Computed values

| compound | space group | case | functional | remark | energetic preference for the best step site over the best terrace site (positive for accumulation at steps) [eV] | step energy change Δβ per unit length (Se moved from terrace to step) [meV/Å] | dilute-limit Boltzmann estimate of log10(best step site occupancy/best terrace site occupancy) at 25 °C | dilute-limit Boltzmann estimate of log10(best step site occupancy/best terrace site occupancy) at 200 °C | dilute-limit Boltzmann estimate of log10(best step site occupancy/best terrace site occupancy) at 400 °C |
|---|---|---|---|---|---|---|---|---|---|
| Cu | Fm-3m | Se adatom on the (111) surface, unreconstructed, with the B step (close-packed, with a triangular microfacet), on the vicinal (332) surface with terraces 11.7 Å wide, one Se per 7.6 Å of step | GGA-PBEsol | not checked against measurements | 0.38 | -50 | 6.4 | 4.1 | 2.9 |